Computed values

Formula & Space group & System & Theory & d$_{NN}$(W–C) at q = +4 [Å] & d$_{NN}$(W–C) at q = +3 [Å] & d$_{NN}$(W–C) at q = +2 [Å] & d$_{NN}$(W–C) at q = +1 [Å] & d$_{NN}$(W–C) at q = 0 [Å] \\
\hline
4H-silicon carbide & P6$_{3}$mc, no. 186 & tungsten at an interstitial site (W$_\text{i}$) & DD-RSH-CAM & 1.85 & 1.98 & 2.08 & 2.19 & 2.20 \\